Calculations on beryllium at a substitutional site (Be_{Si}) in diamond cubic Si (charge -1, spin 1/2, about Cs symmetry, nucleus: Be with 4 Si at 2.20 to 2.33 Å, part of the defect, 2.33 Å from the atom with the most spin) with PBEsol on HSE06 geometries (remark: probably depends on the cell's size) yield an A_iso(⁹Be) of -1.14 MHz, a dipolar hyperfine coupling constant T of ⁹Be (A∥ = a_iso + 2T) of -1.00 MHz, a beryllium-9 nuclear quadrupole coupling constant (NQCC) of 0.49 MHz and a Voronoi atomic spin population ρ of 0.071 electrons.
With r2SCAN, we obtain for beryllium substituting for nitrogen (Be_{N}) in V2N (space group P-31m, #162) (the lowest of the inequivalent sites) a net Bader charge of beryllium of 0.22 e, a Be site moment, m(Be) of 0 μ_B, a defect relaxation volume of 5.9 Å3 and a nearest Be–V separation of 2.12 angstrom.